TASK predicts that a near-interfacial C_i defect in the SiO₂-on-4H-SiC(11-20) structure (0.8 Å into the amorphous SiO2 from interface 1, bonded to 1 C + 1 O at charge +2, bonded to 1 C + 1 O + 1 Si at charge 0) (remark: one site in one model; shallow levels aren't counted) has an equilibrium defect charge at EF − EV = 0, referenced to the 4H-SiC valence band of 2 e and a stable defect charge in the n-type limit (EF = E_CBM) of 4H-SiC of 0.00 e.
PBEsol on HSE06 geometries predicts that the Fe–Ge complex (Feᵢ–Ge_Si) in Si-I (charge +1, spin 3/2, about Cs symmetry, nucleus: Si with 4 Si at 2.36 to 2.43 Å and 1 Fe at 2.68 Å, 2.68 Å from the atom with the most spin) (remark: the isotropic part lacks core polarization) has a ²⁹Si Fermi contact term of -3.30 MHz and a ²⁹Si anisotropic hyperfine parameter b (with A∥ = a + 2b) of -1.07 MHz.
r²SCAN predicts that vacancy-compensated Sb-doped HfO₂ in the antipolar Pbca structure, 18.8% Sb on cation sites, 4.69% V_O on O sites (fully relaxed, single Hf₂₆Sb₆O₆₁ SQS) (remark: not checked against measurements; a more distorted form of the stress-free antipolar phase is lower) has a pseudocubic lattice parameter, shortest axis of 5.052 Å, a median of the three pseudocubic lattice parameters of 5.138 Å and a long-axis lattice parameter of the pseudocubic cell of 5.286 Å.
RPBE//rev-vdW-DF2 gives Mo(CO)₆ on the Si-terminated (110) surface of Mo₃Si (remark: the same calculation in rev-vdW-DF2 missed its lab check) a ΔE_ads (negative for stable adsorption) of 0.34 eV and a formation energy referenced to solid Mo and gas-phase CH₄, H₂O and H₂ of 12.10 eV.